Zr<sub>3</sub>TiNb<sub>2</sub>Ge<sub>4</sub> (space group Amm2) by rev-vdW-DF2 (remark: doubtful: it includes the strain energy of another functional's geometry) -> formation energy per atom -0.7 eV atom⁻¹
GeSbS (space group C2/m) by SCAN+rVV10 (remark: doubtful: it includes the strain energy of another functional's geometry) -> formation energy per atom -0.1 eV atom⁻¹
Bi<sub>2</sub>SnGeSb<sub>2</sub>Te<sub>8</sub> (space group Pm) by rev-vdW-DF2 -> formation energy per atom -0.2 eV atom⁻¹
Ir<sub>2</sub>NbVO<sub>8</sub> (space group Pmmm) by r2SCAN meta-GGA (remark: doubtful: the cell isn't fully relaxed) -> formation energy per atom -1.9 eV atom⁻¹